DFT-r2SCAN predicts that amorphous SiO2/HfO2 with a mixed-oxide dipole layer (50% Al, 50% Be) (remark: a learned potential made the glass) has a threshold-voltage change (ΔVTH) of 0.257 V, a change in thickness on adding the layer of 1.53 Å and an excess energy per cation over the crystalline oxide of 0.467 eV.